DFT results

formula & case & functional & remark & result \\
\hline
SiBr3CH3(a) → SiBr2CH3(a) + Br(a) on the Si-terminated (110) face of Mo5Si3 & - & harmonic transition-state theory on r2SCAN+rVV10//rev-vdW-DF2 & the same calculation in rev-vdW-DF2 missed its lab check on barriers; an adsorbed state has a lower form, perhaps behind a barrier; DFT didn't follow the whole path & log10(k_f/s⁻¹) at 200 °C 7.4; log10(k_f/s⁻¹) at 300 °C 8.3; log10(k_f/s⁻¹) at 400 °C 8.9 \\
the reaction CH3CH2I* → CH3CHI* + H* on Co(0001) & - & harmonic transition-state theory on optB88-vdW//rev-vdW-DF2 & the same calculation in rev-vdW-DF2 missed its lab check on barriers; the path may rise further; only an estimate, as no saddle converged; a reactant or product has no intact minimum; further bonds break past the saddle & log10(k_f/s⁻¹) at 200 °C 11.9; log10(k_f/s⁻¹) at 300 °C 11.9; log10(k_f/s⁻¹) at 400 °C 11.9; log10 of the fraction of gas-phase collisions with the surface that lead to reaction at 300 °C 0.0 \\
the reaction H2O* → OH* + H* on Ru(10-15) precovered with 5.9 C2H5 per nm² & 1.35 nm² cell & harmonic transition-state theory on r2SCAN+rVV10//rev-vdW-DF2 & the same calculation in rev-vdW-DF2 missed its lab check on clean surfaces' barriers; the layer has a lower arrangement that the search missed; the search may have missed a lower arrangement of the layer & log10(k_f/s⁻¹) at 200 °C 7.7; log10(k_f/s⁻¹) at 300 °C 8.4; log10(k_f/s⁻¹) at 400 °C 8.9 \\
CCCHC(CF2)O* → CCCHC(CF)O* + F* on Al/Cu-terminated θ-CuAl2(101) & - & harmonic transition-state theory on RPBE//rev-vdW-DF2 & - & log10(k_f/s⁻¹) at 200 °C 4.2; log10(k_f/s⁻¹) at 300 °C 5.6; log10(k_f/s⁻¹) at 400 °C 6.6; log10 of the site-normalized backward rate constant in s⁻¹ at unit coverages, 300 °C -7.4 \\